Y2Si2O7 with an amorphous structure, one Ne atom, at one cell's bottleneck, in a ring of 3 Y, 2 Si and 5 O atoms, centred 1.42 Å from the nearest atom of the undisturbed glass, closest contact Ne to O 2.32 Å, at the transition state by r2SCAN+rVV10 (remark: a learned potential made the glass; bonds of the glass change) => highest harmonic vibrational wavenumber of the guest in the rigid glass 380 1/cm, guest harm. vib. freq. (2nd highest, glass fixed) 220 1/cm
B-doped silica glass with B/Si = 4/15 (simulated as Si30B8O72), one triplet O2 molecule, at one cell's lowest site, centred 3.38 Å from the nearest atom of the undisturbed glass, closest contact O to O 3.15 Å, at rest by r2SCAN+rVV10 (remark: the glass is a bond-switching model; the search can miss sites where the gas takes an electron or reacts) => highest harmonic vibrational wavenumber of the guest in the rigid glass 1630 1/cm, guest harm. vib. freq. (2nd highest, glass fixed) 60 1/cm, 3rd highest guest harmonic frequency in the frozen-host approximation 50 1/cm, 4th highest harmonic frequency of the guest (host atoms fixed) 40 1/cm, 5th highest harmonic frequency of the guest (host atoms fixed) 30 1/cm
methyl-terminated OSG (SiCOH) with Me/Si = 1.0 (Si22C22O33H66 cell), one Cl2 molecule, at one cell's lowest site, centred 2.2 Å from the nearest atom of the undisturbed glass, closest contact Cl to O 2.58 Å, at rest by r2SCAN+rVV10 (remark: the glass is a bond-switching model; for the intact gas, which may also react with the glass) => highest harmonic vibrational wavenumber of the guest in the rigid glass 510 1/cm, guest harm. vib. freq. (2nd highest, glass fixed) 140 1/cm, 3rd highest guest harmonic frequency in the frozen-host approximation 130 1/cm, 4th highest harmonic frequency of the guest (host atoms fixed) 110 1/cm, 5th highest harmonic frequency of the guest (host atoms fixed) 80 1/cm, 6th highest harmonic frequency of the guest (host atoms fixed) 70 1/cm
CaMgSi2O6 with an amorphous structure, one H2O molecule, at one cell's bottleneck, in a ring of 3 Mg, 2 Si and 5 O atoms, centred 1.52 Å from the nearest atom of the undisturbed glass, closest contact H to O 1.54 Å, at the transition state by r2SCAN+rVV10 (remark: a learned potential made the glass; bonds of the glass change; for the intact gas, which may also react with the glass; one of the path's saddles is unconfirmed, so the barrier may be too low; a lower path may be missing) => highest harmonic vibrational wavenumber of the guest in the rigid glass 3650 1/cm, guest harm. vib. freq. (2nd highest, glass fixed) 2920 1/cm, 3rd highest guest harmonic frequency in the frozen-host approximation 1600 1/cm, 4th highest harmonic frequency of the guest (host atoms fixed) 1140 1/cm, 5th highest harmonic frequency of the guest (host atoms fixed) 780 1/cm, 6th highest harmonic frequency of the guest (host atoms fixed) 540 1/cm
As2Se3 with an amorphous structure, one CH4 molecule, at one cell's lowest site, centred 2.63 Å from the nearest atom of the undisturbed glass, closest contact H to Se 2.70 Å, at rest by r2SCAN+rVV10 (remark: a learned potential made the glass) => 7th highest harmonic frequency of the guest (host atoms fixed) 1310 1/cm, 8th highest harmonic frequency of the guest (host atoms fixed) 1290 1/cm, 9th highest harmonic frequency of the guest (host atoms fixed) 1290 1/cm, 10th highest harmonic frequency of the guest (host atoms fixed) 280 1/cm, 11th highest harmonic frequency of the guest (host atoms fixed) 270 1/cm, 12th highest harmonic frequency of the guest (host atoms fixed) 230 1/cm
GeS2 with an amorphous structure, one Ne atom, at one cell's bottleneck, centred 2.5 Å from the nearest atom of the undisturbed glass, closest contact Ne to S 2.80 Å, at the transition state by r2SCAN+rVV10 (remark: a learned potential made the glass; the top is approximate, as no saddle converged) => highest harmonic vibrational wavenumber of the guest in the rigid glass 200 1/cm, guest harm. vib. freq. (2nd highest, glass fixed) 150 1/cm
SnO2 with an amorphous structure, one He atom, at one cell's lowest site, centred 1.9 Å from the nearest atom of the undisturbed glass, closest contact He to O 2.27 Å, at rest by r2SCAN+rVV10 (remark: a learned potential made the glass) => highest harmonic vibrational wavenumber of the guest in the rigid glass 490 1/cm, guest harm. vib. freq. (2nd highest, glass fixed) 300 1/cm, 3rd highest guest harmonic frequency in the frozen-host approximation 160 1/cm
amorphous GeSe2, one NH3 molecule, at one cell's lowest site, centred 1.65 Å from the nearest atom of the undisturbed glass, closest contact N to Ge 2.00 Å, at rest by r2SCAN+rVV10 (remark: a learned potential made the glass; bonds of the glass change) => 7th highest harmonic frequency of the guest (host atoms fixed) 800 1/cm, 8th highest harmonic frequency of the guest (host atoms fixed) 760 1/cm, 9th highest harmonic frequency of the guest (host atoms fixed) 480 1/cm, 10th highest harmonic frequency of the guest (host atoms fixed) 250 1/cm, 11th highest harmonic frequency of the guest (host atoms fixed) 210 1/cm, 12th highest harmonic frequency of the guest (host atoms fixed) 160 1/cm
Na2Si2O5 with an amorphous structure, one Ar atom, at one cell's bottleneck, in a ring of 4 Na, 3 Si and 7 O atoms, centred 0.98 Å from the nearest atom of the undisturbed glass, closest contact Ar to O 2.71 Å, at the transition state by r2SCAN+rVV10 (remark: a learned potential made the glass; bonds of the glass change) => highest harmonic vibrational wavenumber of the guest in the rigid glass 200 1/cm, guest harm. vib. freq. (2nd highest, glass fixed) 100 1/cm
TiO2 with an amorphous structure, one triplet O2 molecule, at one cell's lowest site, centred 1.81 Å from the nearest atom of the undisturbed glass, closest contact O to O 2.44 Å, at rest by r2SCAN+rVV10 (remark: a learned potential made the glass; bonds of the glass change; the search can miss sites where the gas takes an electron or reacts) => highest harmonic vibrational wavenumber of the guest in the rigid glass 1630 1/cm, guest harm. vib. freq. (2nd highest, glass fixed) 290 1/cm, 3rd highest guest harmonic frequency in the frozen-host approximation 210 1/cm, 4th highest harmonic frequency of the guest (host atoms fixed) 150 1/cm, 5th highest harmonic frequency of the guest (host atoms fixed) 130 1/cm, 6th highest harmonic frequency of the guest (host atoms fixed) 90 1/cm
Ta2O5 with an amorphous structure, one Ne atom, at one cell's lowest site, centred 2.55 Å from the nearest atom of the undisturbed glass, closest contact Ne to O 2.63 Å, at rest by r2SCAN+rVV10 (remark: a learned potential made the glass) => highest harmonic vibrational wavenumber of the guest in the rigid glass 160 1/cm, guest harm. vib. freq. (2nd highest, glass fixed) 110 1/cm, 3rd highest guest harmonic frequency in the frozen-host approximation 80 1/cm
Ta3N5 with an amorphous structure, one Ar atom, at one cell's lowest site, centred 2.82 Å from the nearest atom of the undisturbed glass, closest contact Ar to N 2.90 Å, at rest by r2SCAN+rVV10 (remark: a learned potential made the glass) => highest harmonic vibrational wavenumber of the guest in the rigid glass 160 1/cm, guest harm. vib. freq. (2nd highest, glass fixed) 130 1/cm, 3rd highest guest harmonic frequency in the frozen-host approximation 80 1/cm
hydrogenated silicon-rich silicon nitride (SRN, a-SiN:H, H atomic fraction 13%) represented by Si52N56H16, one HF molecule, at one cell's lowest site, centred 1.1 Å from the nearest atom of the undisturbed glass, closest contact H to N 1.57 Å, at rest by r2SCAN+rVV10 (remark: the glass is a bond-switching model; for the intact gas, which may also react with the glass) => highest harmonic vibrational wavenumber of the guest in the rigid glass 2590 1/cm, guest harm. vib. freq. (2nd highest, glass fixed) 1000 1/cm, 3rd highest guest harmonic frequency in the frozen-host approximation 980 1/cm, 4th highest harmonic frequency of the guest (host atoms fixed) 270 1/cm, 5th highest harmonic frequency of the guest (host atoms fixed) 150 1/cm, 6th highest harmonic frequency of the guest (host atoms fixed) 90 1/cm
standard-density a-SiO2 network prepared by the bond-switch technique, one NO molecule, at one cell's bottleneck, in a ring of 7 Si and 7 O atoms, centred 2.3 Å from the nearest atom of the undisturbed glass, closest contact N to O 2.52 Å, at the transition state by r2SCAN+rVV10 (remark: the glass is a bond-switching model; the search can miss sites where the gas takes an electron or reacts) => highest harmonic vibrational wavenumber of the guest in the rigid glass 1930 1/cm, guest harm. vib. freq. (2nd highest, glass fixed) 340 1/cm, 3rd highest guest harmonic frequency in the frozen-host approximation 260 1/cm, 4th highest harmonic frequency of the guest (host atoms fixed) 220 1/cm, 5th highest harmonic frequency of the guest (host atoms fixed) 160 1/cm
TiSi2O6 with an amorphous structure, one CO2 molecule, at one cell's lowest site, centred 2.62 Å from the nearest atom of the undisturbed glass, closest contact O to Ti 2.28 Å, at rest by r2SCAN+rVV10 (remark: a learned potential made the glass; bonds of the glass change; for the intact gas, which may also react with the glass; counted from a lower form of the glass) => highest harmonic vibrational wavenumber of the guest in the rigid glass 2430 1/cm, guest harm. vib. freq. (2nd highest, glass fixed) 1370 1/cm, 3rd highest guest harmonic frequency in the frozen-host approximation 630 1/cm, 4th highest harmonic frequency of the guest (host atoms fixed) 580 1/cm, 5th highest harmonic frequency of the guest (host atoms fixed) 240 1/cm, 6th highest harmonic frequency of the guest (host atoms fixed) 180 1/cm
amorphous Ga2O3, one triplet O2 molecule, at one cell's bottleneck, in a ring of 6 Ga and 6 O atoms, centred 1.56 Å from the nearest atom of the undisturbed glass, closest contact O to O 2.32 Å, at the transition state by r2SCAN+rVV10 (remark: a learned potential made the glass; bonds of the glass change; the search can miss sites where the gas takes an electron or reacts) => highest harmonic vibrational wavenumber of the guest in the rigid glass 1470 1/cm, guest harm. vib. freq. (2nd highest, glass fixed) 320 1/cm, 3rd highest guest harmonic frequency in the frozen-host approximation 290 1/cm, 4th highest harmonic frequency of the guest (host atoms fixed) 190 1/cm, 5th highest harmonic frequency of the guest (host atoms fixed) 130 1/cm